{"compound": "Cu3PS4 (copper thiophosphate)", "space_group": "P-43m", "method": "WC+SOC", "computed band gap [eV]": 0.00}